DFT results

crystal; case; method; remark; zero-point vibrational correction to Ea for diffusion [eV]
excess bromine atom in a-TaN; results from individual cells averaged; r²SCAN; "not checked against measurements; a saddle's energy may be too low, if the glass itself settled; a site's energy may be too low, if the glass itself settled; a most stable site has a host atom moved to another place, and a lower one may have been missed; a cell of the glass isn't fully settled; the settled glass's own saddles weren't calculated, which makes the barrier unsure; a learned potential made the glass"; 0.00